First-principles data

When the PbSiGe$_{2}$ (100) surface (Pmn2$_{1}$) (slab thickness = 8.4 Å) is calculated with r2SCAN, the ionization energy is 4.76 eV.
When a neutral Al-on-Cu antisite in CoCuAl2 (P4/mmm) (32-atom cell) is calculated with PW91, the density of states within about 0.4 eV of the Fermi energy is 0.406 states/eV per atom, the DOS spin polarization near E$_{F}$ is -4.04 %, the net spin magnetization integrated over the cell is 2.817 Bohr magnetons and the maximum local spin moment is 0.390 Bohr magnetons.